Calculations on Mg$_{3}$V$_{2}$O$_{8}$ (magnesium orthovanadate) (Cmce) with r2SCAN+U with the gap of HSE06, with independent particles yield a film's extinction coefficient k at 248 nm of 0.10 and a film's refractive index n at 248 nm of 2.75.